First-principles data

At the PW6B95-D3(BJ)//ωB97X-D3(BJ) level, the reactant complex of the gas-phase insertion CuI + SiH2 → Cu(SiH2I) (singlet) (remark: not checked against measurements) shows an enthalpy at 298 K relative to the separated reactants of -170.7 kJ/mol.
According to rev-vdW-DF2, MoO(N(CH3)2)* → MoO* + N(CH3)2* on the Mo(110) surface (remark: this method puts whole depositions too far uphill) has a reaction energy (each species adsorbed separately) of 0.39 eV.
At the TASK level, PdLi2 [P6/mmm] (remark: not checked against measurements; the lattice has imaginary phonons at 295 K in one or more functionals) shows a ballistic conductance per area (across the (0001) plane) of 0.828 ×10¹⁵ S/m², a ballistic conductance per area (across the (10-10) plane) of 0.402 ×10¹⁵ S/m², a ballistic conductance per area (across the (11-20) plane) of 0.388 ×10¹⁵ S/m², a ballistic conductance per area (across the (10-11) plane) of 0.713 ×10¹⁵ S/m² and a ballistic conductance per area (mean over all planes) of 0.581 ×10¹⁵ S/m².
According to r2SCAN+rVV10, single Ir atom on free-standing monolayer 1H-MoSe2 with a V_MoSe3 vacancy complex (one Mo and three neighbouring Se, cut from the upper face) (at the first-order saddle point of the penetration path) (remark: the top is a crossing of two electronic states) has a height above the sheet's mid-plane of -0.09 Å, a Bader charge of Ir of -0.34 e, a Hirshfeld moment of Ir of 0.13 μB, a net spin moment of 1 μB, a shortest Ir-Se distance of 2.41 Å and a shortest Ir-Mo distance of 2.95 Å.
At the HSE06 (partly with r2SCAN force constants) + T-matrix and Boltzmann transport level, Pb_Si in zinc-blende GeSi (ordered approximant, 1×10²⁶ neutral defects/m³) (remark: the same calculation in r2SCAN missed its lab check; the real, disordered material conducts heat much less well) shows a reduction of the lattice thermal conductivity at 300 K of 69 % and an added thermal resistivity at 300 K of 17 m K/kW.
At the RPBE//r2SCAN+rVV10 level, the reaction Si3H8(g) + H* → Si2H5* + SiH4(g) (exchange with a surface group; the molecule's Si atom gives one of its own H atoms to the leaving group, and takes the surface's) at a surface Si atom on Si(111):H (1.15 nm² supercell) (remark: not checked against measurements; the saddle covers only part of the step) shows an activation barrier (from the adsorbed state) of 1.89 eV, a transition-state energy (relative to the separated reactants) of 2.05 eV, a reverse barrier (from the adsorbed products) of 1.90 eV and an overall barrier (largest rise from any state to a later one, desorption included) of 2.05 eV.
At the DFT-r2SCAN level, an O atom (bonded to 3 Ga; 2.81 Å from the defect) at interstitial H (charge -1; as H on metal; nearest metals Ga at 1.5 Å, Ga at 1.8 Å, Ga at 3.0 Å, Ga at 3.1 Å and Ga at 3.2 Å) in non-crystalline Ga-Zn oxide of metal composition Ga:Zn = 5:1 (remark: such values missed their lab check; a learned potential made the glass; usually not the lowest form at this charge) shows a quadrupole coupling C_Q of ¹⁷O of 4.66 MHz and a field-gradient asymmetry η of 0.85.
According to transition-state theory on r2SCAN+rVV10, the reaction [C5H7O2]* + Hf(OiPr)4 → OiPr* + [C5H7O2]Hf(OiPr)3 (Hf(OiPr)4 = tetraisopropoxohafnium) at a full inhibitor layer of acetylacetone (enol) (bound by Hacac + NH2* → C5H7O2* + NH3; 3.4 per nm²) on amorphous Si3N4 with 4.3 NH2 and 4.3 NH per 100 Å² of surface (1.16 nm² supercell, gas pressure 10 Pa) (remark: not checked against measurements; crowded by its periodic images; from a constrained structure, not a true saddle; its edge-sharing tetrahedra may be unusually reactive; one patch of a glass that a learned potential made; the final products' energy is unknown; the slab has a lower form; with estimated vibrations) has a log10 of the net rate per site in s⁻¹, ignoring competing reactions (150 °C) of -55.9, a log10 of the net rate per site in s⁻¹, ignoring competing reactions (250 °C) of -46.4 and a log10 of the net rate per site in s⁻¹, ignoring competing reactions (350 °C) of -40.0.
According to DFT-r2SCAN, interstitial C at the coincidence interface of tetragonal MoSi2(110) with TiN(001) (1.06 nm² of interface per solute atom, surface cell ratio 6:12, relative rotation 1.7°, residual TiN strain 2.7% / -3.8%) (remark: not checked against measurements; an idealized interface, with no sites tried inside the TiN) has a segregation energy from an interstitial site in bulk MoSi2 (negative if bound) (most stable site) of -3.67 eV.
At the DFT-r2SCAN level, interstitial Ru in wurtzite GaN [P63mc] (in its lowest form at each charge) (remark: the spin is unsure; not checked against measurements) shows a transition level above valence band (+2/0) of 1.91 eV, a pressure coefficient of the transition level's height above the valence band (+2/0) of 22 meV/GPa and a pressure coefficient of the transition level's depth below the conduction band (+2/0) of 13 meV/GPa.
According to r2SCAN+rVV10, H2S/Nb(110), clean surface (intact molecule, surface coverage 0.81 nm^-2) (remark: at best metastable, as a reacted form is lower in r2SCAN+rVV10) has a shortest bond from adsorbate S to surface Nb of 2.53 Å and a largest change in S-H bond length on adsorption of 0.022 Å.
According to rev-vdW-DF2, the surface reaction HF* + O* → OH* + F* on the W(110) surface has a F-H distance in the transition state (breaking bond) of 1.10 Å, a H-O distance in the transition state (forming bond) of 1.28 Å, a magnitude of the transition state's imaginary frequency (rigid slab) of 313 cm-1, a net Bader charge on the adsorbate in the transition state of -1.24 e and a zero-point correction to the forward barrier of -0.02 eV.
At the RPBE//rev-vdW-DF2 level, loss of a C atom from COH* to the Ru(0001) surface, leaving OH* + C* shows an activation barrier from the adsorbed reactant of 1.24 eV.
According to transition-state theory on HSE06-D3(BJ)//r2SCAN+rVV10, the reaction O-H* + Ru(EtCp)(dmpd) → O-Ru(dmpd)* + EtCpH (Ru(EtCp)(dmpd) = (2,4-dimethylpentadienyl)(ethylcyclopentadienyl)ruthenium) on a-Al2O3 with an OH site density of 7.2 sites/nm² (1.11 nm² supercell, gas pressure 10 Pa) (remark: r2SCAN+rVV10 missed its lab check on sticking probabilities; crowded by its periodic images; one patch of a glass that a learned potential made; the slab has a lower form; with estimated vibrations) has a log10 of the rate constant of the reaction from the adsorbed state in s⁻¹ (250 °C) of -7.0.
At the DFT (LDA) level, polar orthorhombic (Pca21) HfO2 with La on 6.25% of the cation sites and compensating vacancies on 1.56% of the O sites (stress-free, single Hf30La2O63 special quasirandom structure, collective polarization reversal through the Pbcm intermediate with oxygen crossing the cation planes) (remark: not checked against measurements) shows a switching barrier of 150.8 meV per formula unit, an energy of the reversed state relative to the start, with the dopants left in place of 5.1 meV per formula unit and a spontaneous polarization (half the charge switched along c) of 66.2 μC/cm².
According to DFT-r2SCAN, ScHCl [R-3m] (remark: without dispersion, so weakly bound layers or chains may lie too far apart) has a lattice constant a (hexagonal axes) of 3.489 Å and a lattice constant c (hexagonal axes) of 27.194 Å.